Simulation summary

Within r²SCAN+rVV10, an F atom (in C5HF6O2; bonded to C; one of 6 alike) of reacted hexafluoroacetylacetone (enol) (split into C5HF6O2 (on Zn) and H (on O)) on fluorinated wurtzite ZnO(10-10) with 11.9 F per nm² (adsorption density 0.75 nm⁻²) (remark: the surface is metastable, as it has a lower form; other products may be lower) is found to have a bonded F–C distance of 1.34 angstrom and a vertical distance above the highest heavy atom of the adsorbate-free surface of 1.9 angstrom.